Computed values

beta-Ga2O3 (C2/m), Cr on Ga's site, charge +3, on the Ga site with 4 O at 1.84 to 1.87 Å, atom: Ga with 6 O at 1.88 to 2.37 Å, 3.6 Å from the defect by PBEsol ΔSCF on r2SCAN geometries (remark: such values missed their lab check, which had only other elements) -> Ga 2p XPS chemical shift vs. the equivalent site in the defect-free crystal 1.05 eV, Ga 2p core-level shift with respect to the site-averaged pristine bulk value 0.99 eV